{"formula": "Zn4RbAs3", "sg": "P4/mmm, No. 123", "xc": "r2SCAN+rVV10", "E_form [eV/atom]": -0.38}
{"formula": "UZr2C3", "sg": "Immm", "xc": "DFT (r2SCAN)", "E_form [eV/atom]": -0.76}
{"formula": "AlFe2", "sg": "I4/mmm, No. 139", "xc": "DFT (r2SCAN)", "E_form [eV/atom]": -0.20}
{"formula": "CoO(OH)", "sg": "R3m", "xc": "r2SCAN+rVV10", "E_form [eV/atom]": -1.29}
{"formula": "Li3MoO5H", "sg": "Cc, No. 9", "xc": "r2SCAN+rVV10", "E_form [eV/atom]": -2.10}
{"formula": "ReOsO6", "sg": "P4/mmm, No. 123", "xc": "DFT (PBEsol)", "E_form [eV/atom]": -1.42}
{"formula": "AgAlTi2S6", "sg": "P-31m", "xc": "DFT (r2SCAN)", "E_form [eV/atom]": -1.20}
{"formula": "CuPt2Ta", "sg": "I4/mmm, No. 139", "xc": "DFT (PBE)", "E_form [eV/atom]": -0.57}
{"formula": "Mg2SrCl6", "sg": "P-31m, No. 162", "xc": "r2SCAN+rVV10", "E_form [eV/atom]": -2.45}
{"formula": "Sn7Tl2Li2Se9", "sg": "Imm2, No. 44", "xc": "r2SCAN+rVV10", "E_form [eV/atom]": -0.57}
{"formula": "MoRb2Se4", "sg": "P2_1/m, No. 11", "xc": "r2SCAN+rVV10", "E_form [eV/atom]": -0.97}
{"formula": "RaNa", "sg": "Pm-3m, No. 221", "xc": "DFT (r2SCAN)", "E_form [eV/atom]": 0.02}
{"formula": "perovskite TiNdO2N", "xc": "DFT (r2SCAN)", "E_form [eV/atom]": -2.90}
{"formula": "Ta2Bi2BaO9", "sg": "I4/mmm, No. 139", "xc": "DFT (r2SCAN)", "E_form [eV/atom]": -2.56}
{"formula": "Ba4Sb5Br2", "sg": "I4/mmm, No. 139", "xc": "optB86b-vdW", "E_form [eV/atom]": -1.22}
{"formula": "CsScO2", "sg": "R-3m", "xc": "DFT (r2SCAN)", "E_form [eV/atom]": -2.80}
{"formula": "MoNbRbO6", "sg": "Cm, No. 8", "xc": "DFT (r2SCAN)", "E_form [eV/atom]": -2.45}
{"formula": "AgPt", "sg": "P6_3/mmc, No. 194", "xc": "DFT (r2SCAN)", "E_form [eV/atom]": -0.08}
{"formula": "CdMg5Te2O12", "sg": "P3_1, No. 144", "xc": "DFT (r2SCAN)", "E_form [eV/atom]": -2.15}
{"formula": "KPt2Si2", "sg": "P4/nmm", "xc": "DFT (r2SCAN)", "E_form [eV/atom]": -0.56}
{"formula": "LiMgCd2", "sg": "I4/mmm", "xc": "DFT (r2SCAN)", "E_form [eV/atom]": -0.18}
{"formula": "Na3Ge3AsP2", "sg": "P3m1, No. 156", "xc": "DFT (r2SCAN)", "E_form [eV/atom]": -0.34}
{"formula": "PbTlRh2", "sg": "Fm-3m, No. 225", "xc": "DFT (r2SCAN)", "E_form [eV/atom]": 0.07}
{"formula": "rock-salt SnS", "sg": "Fm-3m", "experiment": "SnS (Pnma): formation enthalpy = -23 kcal/mol", "xc": "r2SCAN+rVV10", "E_form [eV/atom]": -0.43}
{"formula": "SrTeO3", "sg": "P2_1/m, No. 11", "xc": "DFT (r2SCAN)", "E_form [eV/atom]": -2.08}
{"formula": "Ag2Th", "sg": "P6/mmm, No. 191", "xc": "DFT (r2SCAN)", "E_form [eV/atom]": -0.16}
{"formula": "RhThSb", "sg": "R3m, No. 160", "xc": "DFT (r2SCAN)", "E_form [eV/atom]": -1.07}
{"formula": "ZrTe3", "sg": "P21/m", "xc": "DFT (LDA)", "E_form [eV/atom]": -0.73}
{"formula": "MgPtGa2", "sg": "Fm-3m", "xc": "DFT (r2SCAN)", "E_form [eV/atom]": -0.34}
{"formula": "CuCaI", "sg": "P-3m1, No. 164", "xc": "rev-vdW-DF2", "E_form [eV/atom]": -0.84}
{"formula": "Mg26Ba3P6", "sg": "P4/mmm, No. 123", "xc": "DFT (r2SCAN)", "E_form [eV/atom]": -0.42}
{"formula": "half-Heusler HfRhSb", "sg": "F-43m", "xc": "DFT (r2SCAN)", "E_form [eV/atom]": -1.06}